{"formula": "SiTeSe", "sg": "I212121", "case": "(011)-oriented surface", "xc": "r2SCAN+rVV10", "surface energy σ [J/m2]": 0.6}
{"formula": "Nb2CSe2", "sg": "P-3m1", "case": "spin-orbit: if heavy", "xc": "phonons alone in r2SCAN, at 300 K", "phonon-limited electrical resistivity at 300 K [micro-ohm cm]": 56.20, "electron mean free path λ at 300 K (r2SCAN, with any SOC correction) [nm]": 6.2}
{"formula": "LiAg3Sc4S8", "sg": "R-3m", "xc": "r2SCAN+rVV10", "formation energy from the elements [eV per atom]": -1.6}
{"formula": "LiBe2GaSe4", "sg": "I-4", "xc": "r2SCAN+rVV10", "net spin moment [μ_B/atom]": 0.0}
{"formula": "Ca2CuO3", "sg": "Immm", "xc": "Boltzmann equation in r2SCAN+U", "remark": "without scattering by spins", "κ_L,max/κ_L,min (r2SCAN+U, 300 K)": 1.3, "lattice thermal conductivity along the least conductive direction at 300 K (r2SCAN+U) [W/m·K]": 8.74, "r2SCAN+U BTE lattice thermal conductivity κ_lat at 300 K, averaged over x, y and z [W/m·K]": 9.71}
{"formula": "Sr21La6O26", "sg": "P1", "xc": "r2SCAN", "average volume per atom [Å³/atom]": 18}
{"formula": "GaNbO4", "sg": "I41md", "xc": "PBEsol", "density [g cm⁻³]": 5.78, "energy relative to the most stable decomposition products [meV/atom]": 57}
{"formula": "ReAlSi", "sg": "I4mm", "case": "temperature: 300", "xc": "Boltzmann equation in PET-MAD, on a structure that the potential relaxed and DFT didn't", "average lattice thermal conductivity at 300 K from the Boltzmann transport equation with a machine-learned potential [W/m·K]": 21.96, "lattice contribution to the thermal conductivity at 300 K, maximum over all directions (Boltzmann transport, machine-learnt potential) [W/m·K]": 22.41, "smallest eigenvalue of κ_lat (ML potential, phonon BTE, T = 300 K) [W/m·K]": 21.05, "lattice thermal conductivity anisotropy ratio κ_max/κ_min at 300 K (BTE, machine-learned potential)": 1.06, "average lattice thermal conductivity without isotope scattering at 300 K from the Boltzmann transport equation with a machine-learned interatomic potential [W/m·K]": 22.16, "MLIP-BTE average phonon linewidth normalized by frequency at 300 K [%]": 0.70}
{"formula": "scheelite LuVO4", "xc": "strained cells' stresses (r2SCAN)", "longitudinal elastic stiffness given to AMSET [GPa]": 255}
{"formula": "NZP-type BaZr4(PO4)6", "xc": "r2SCAN", "bulk modulus [GPa]": 61}
{"formula": "(NO)(AsF6)", "sg": "R3", "xc": "the Bethe-Salpeter equation for an X-ray absorption spectrum (on r2SCAN's bands)", "O K-edge XANES first-peak cross section (BSE) [Mb]": 10.23}
{"formula": "La2MgO4", "sg": "Pbcm", "xc": "r2SCAN", "formation energy from the elements [eV per atom]": -3.4}
{"formula": "Cs4KNiO4", "sg": "Pbca", "xc": "r2SCAN+U", "bulk modulus [GPa]": 23}
{"formula": "Cd4Sb3As", "sg": "Pc", "xc": "r2SCAN+rVV10", "shear modulus μ [GPa]": 22, "tensile modulus [GPa]": 59}
{"formula": "CaO2", "sg": "P3121", "xc": "HSE06", "calculated E_g^dir [eV]": 5.85}
{"formula": "Nb9PS8", "sg": "P-6m2", "xc": "r2SCAN", "net spin moment [μ_B/atom]": 0.0}
{"formula": "BaMgPt2O6", "sg": "Cmcm", "xc": "r2SCAN", "bulk modulus [GPa]": 94}
{"formula": "c-Zr3N4", "sg": "I-43d", "case": "carriers: holes", "xc": "full matrix elements in PBEsol, on HSE06's bands", "hole mobility μ_h (full matrix elements) [cm² V⁻¹ s⁻¹]": 160}
{"formula": "MgAu2O4", "sg": "P21/c", "xc": "Meep, on r2SCAN with the gap of HSE06", "extinction ratio of the wire grid at 193 nm [dB]": 21.8, "WGP transmission T (λ = 193 nm) [%]": 28}
{"formula": "Mg2NiGa", "sg": "F-43m", "case": "(111)-oriented surface, NSP calculation", "xc": "r2SCAN", "remark": "perhaps lowered by a distortion", "surface energy σ [J/m2]": 0.8}
{"formula": "Al25Si4", "sg": "I-43m", "case": "start: r²SCAN", "xc": "G0W0 from r2SCAN", "G0W0 quasiparticle lifetime of electrons 2 eV above the Fermi level [fs]": 11.7, "G₀W₀ IMFP for 2 eV electrons [nm]": 8.8, "quasihole lifetime at 2 eV from one-shot GW [fs]": 9.8, "hole IMFP at 2 eV (G0W0) [nm]": 6.5, "G₀W₀ IMFP for 5 eV electrons [nm]": 1.6}
{"formula": "ZnBe3Te4", "sg": "Pmn21", "case": "(210)-oriented surface", "xc": "r2SCAN", "surface energy σ [J/m2]": 0.3}
{"formula": "Al2WSiON4", "sg": "P3m1", "xc": "HSE06", "calculated band gap [eV]": 1.6}
{"formula": "CuCdAl3Sb2Te3", "sg": "Imm2", "xc": "HSE06", "calculated E_g^dir [eV]": 0.97}